r2SCAN+rVV10 predicts that a surface Ir atom (bonded to 9 Ir, and to Cl and W of the adsorbate; 0.1 Å above the adsorbate-free surface's top heavy atom; one of 2 alike) beside intact adsorbed WCl5 on bare Ir(111) slab (coverage 0.98 per nm²) has a shortest bond length Ir-Ir of 2.69 Å, a longest bond length Ir-Ir of 2.81 Å, a bond length Ir-Cl (to the adsorbate) of 2.40 Å and a bond length Ir-W (to the adsorbate) of 2.80 Å.